First-principles data

[r2SCAN meta-GGA] orthorhombic Sn₂In₆Ag₂AuCu₅ [Fmm2]: Au₃AgIn₃Sn–Cu₃AgIn₃Sn mixing energy (Pmm2 endmembers as reference) = 10.15 meV per atom
[MS1] monoclinic Sn₃Ti₂Se₁₀ [C2/m], 2D sheet, layer count 1 (remark: doubtful): density of states within about 0.2 eV of the Fermi energy = 0.202 states/eV per atom
[HSE06 hybrid DFT] Ge2SeTe, sheet (remark: doubtful: it relaxed to a cell whose proportions differ from the given one's by over 8%): IP = 4.56 eV
[SCAN+rVV10] trigonal Ti₆CO₂ [P3̄1m], B(O) defect, 1 out of 6 (remark: doubtful: it includes the strain energy of another functional's geometry): ΔE_sub = 5.21 eV